Calculations on a neutral Ge atom on Si's site in clean strained Si(001)-(2×1), ε_∥ = −1.5% (2.29 nm² surface cell) with r²SCAN+rVV10 (remark: this method missed its lab check) yield a segregation energy from the ninth atomic layer to the top atomic layer (negative if favourable) of -0.36 eV, a segregation energy from the ninth atomic layer to the second atomic layer (negative if favourable) of -0.01 eV, a segregation energy from the ninth atomic layer to the third atomic layer (between the dimer rows) (negative if favourable) of -0.04 eV, a segregation energy from the ninth atomic layer to the third atomic layer (under a dimer row) (negative if favourable) of 0.03 eV, a segregation energy from the ninth atomic layer to the fourth atomic layer (between the dimer rows) (negative if favourable) of -0.04 eV and a segregation energy from the ninth atomic layer to the fourth atomic layer (under a dimer row) (negative if favourable) of 0.02 eV. With ωB97M-V//r²SCAN+rVV10, we obtain for a neutral C atom on Si's site in Cl-terminated Si(001)-(2×1) (2.36 nm² surface cell) (remark: r2SCAN+rVV10 missed its lab check) a segregation energy from the ninth atomic layer to the top atomic layer (negative if favourable) of 0.87 eV, a segregation energy from the ninth atomic layer to the second atomic layer (negative if favourable) of -0.54 eV, a segregation energy from the ninth atomic layer to the third atomic layer (between the dimer rows) (negative if favourable) of 0.42 eV, a segregation energy from the ninth atomic layer to the third atomic layer (under a dimer row) (negative if favourable) of -0.49 eV, a segregation energy from the ninth atomic layer to the fourth atomic layer (between the dimer rows) (negative if favourable) of 0.29 eV and a segregation energy from the ninth atomic layer to the fourth atomic layer (under a dimer row) (negative if favourable) of -0.45 eV.